Calculated properties

porous organosilicate glass (SiCOH) with two methyl groups to three Si (modelled as Si27C18O45H54), reaction Si-CH3 + HBr → Si-Br + CH4 of one molecule with one Si-CH3 bond, at one 1.84 Å bond picked as typical, with the attacked Si bonded to 3 O and 1 C, and the leaving C to 3 H and 1 Si at angles of 110°, 110° and 112° to the bond, in the product by r²SCAN+rVV10 (remark: the glass is a bond-switching model) => QTAIM charge of the attacked Si center 3.16 e, partial charge (Bader) on the molecule's Br -0.72 e
a-SiBCN (8 at.% H, Si<sub>28</sub>B<sub>24</sub>N<sub>54</sub>C<sub>8</sub>H<sub>10</sub> supercell), reaction Si-C + CH3OH → Si-OCH3 + H-C of one molecule with one Si-C bond, before the molecule arrives at one representative 1.81 Å Si–C bond, attacked Si coordinated by 2 N and 2 C, leaving C by 2 B and 2 Si at 81°, 104° and 132° to that bond by r²SCAN+rVV10 (remark: the glass is a bond-switching model) => QTAIM charge of the attacked Si center 2.94 e, atoms-in-molecules (AIM) net charge of the leaving carbon -2.72 e